Simulation summary

Within r2SCAN, an O atom (bonded to 4 Zn; to 3 Zn without the defect; 3.60 Å from the defect) at an O vacancy holding two H (charge 0; as two H on metals; the missing O was bonded to 4 Zn; nearest metals Zn at 1.9 Å, Zn at 2.0 Å, Zn at 2.1 Å, Zn at 2.1 Å and Zn at 3.7 Å) in amorphous In-Ga-Zn oxide (In:Ga:Zn = 1:1:4) (remark: not checked against measurements; a learned potential made the glass; includes a lasting rearrangement of the glass; with the core hole its sign may differ) is found to have a ΔE_B(O 1s, initial state) with respect to the pristine-film O average of -0.21 eV and a change in the atom's initial-state O 1s binding energy on introducing the defect of 0.30 eV. Within r2SCAN, an O atom (neighbours Ga at 1.80 Å (which has 4 O), Ga at 1.85 Å (5 O), Ga at 1.93 Å (5 O)) in amorphous InGaO_x (In/Ga = 1/5) (pristine, quenched model 1) (remark: not checked against measurements; a learned potential made the glass) is found to have a ΔE_B(O 1s, initial state) with respect to the pristine-film O average of -0.35 eV. An O atom (of a hydroxyl; neighbours Ga at 1.89 Å (which has 5 O), In at 2.09 Å (5 O); H at 1.013 Å; 1.01 Å from the defect) at an O vacancy holding two H (charge +2; as one H on metal and a hydroxyl; the missing O was bonded to 2 In and 1 Zn; nearest metals In at 2.0 Å, In at 2.3 Å, Zn at 2.7 Å, Ga at 3.4 Å and Ga at 3.6 Å) in glassy InGaZnO4 was studied in r2SCAN (remark: not checked against measurements; a learned potential made the glass; the structure isn't a minimum in HSE06; without the cell's charged background, about 0.2 eV higher per unit of positive charge; with the core hole its sign may differ), where its ΔE_B(O 1s, initial state) with respect to the pristine-film O average equals 0.50 eV and its change in the atom's initial-state O 1s binding energy on introducing the defect equals 1.00 eV. An O atom (bonded to 1 In, 1 Ga and 1 Zn; 3.85 Å from the defect) at interstitial H (charge -1; as a hydroxyl; nearest metals Ga at 2.3 Å, In at 2.4 Å, Zn at 2.7 Å, In at 2.7 Å and Zn at 2.8 Å) in amorphous phase of In-Ga-Zn-O with 2:1:2 cation stoichiometry was studied in r2SCAN (remark: not checked against measurements; a learned potential made the glass; it may ionize in a larger cell; metals trap two of the electrons, and in HSE06 such forms are almost never as stable as charge +1; without the cell's charged background, about 0.2 eV higher per unit of positive charge; with the core hole its sign may differ), where its ΔE_B(O 1s, initial state) with respect to the pristine-film O average equals -0.15 eV and its change in the atom's initial-state O 1s binding energy on introducing the defect equals 0.19 eV.